Q: What does r²SCAN give for interstitial F at the coincidence interface of RuAl(110) with N-terminated TiN(111) (one solute atom per 1.64 nm², matched at 13:21 surface cells, rotated by 11.3°, TiN strained by 1.7% and -1.2%) (remark: not checked against measurements; an idealized interface, with no sites tried inside the TiN; a lower, rearranged form isn't counted; the host has moments that may be an artifact)?
A: The surface segregation energy of an interstitial solute from bulk RuAl onto the TiN fracture surface (< 0 when bound) is -4.81 eV.